First-principles data

formula & symmetry & case & functional & remark & magnetic moment [μ_B/atom] \\
\hline
hexagonal Ni₇Sn intermetallic & P6̄m2 & (0001) biaxial strain, ε = -1.2% & PBEsol & - & 0.3 \\
monoclinic iron titanium telluride FeTi₂Te₄ & C2/m & cell parameters taken from FeCr₂Te₄ & PBEsol & - & 0.2 \\
trigonal VSn₃SSe₇ & P3m1 & - & r2SCAN+D3(BJ)+SOC & - & 0.1 \\
tetragonal lanthanum cobalt germanide LaCoGe & P4/nmm & spins antiparallel between neighbouring (110) planes & HISS & - & 0.0 \\
cubic lead chromium rhenium oxide Pb₂CrReO₆ & Fm3̄m & - & AM05 & doubtful & 0.1 \\
tetragonal Fe₇Sn intermetallic & I4/mmm & uniaxially strained by -3% along [001] & AM05 & - & 1.9 \\
W3Co3Pt2 & Pmm2 & - & LDA & - & 0.5 \\
hexagonal UZnGa intermetallic & P6₃/mmc & - & PBEsol & - & 0.8 \\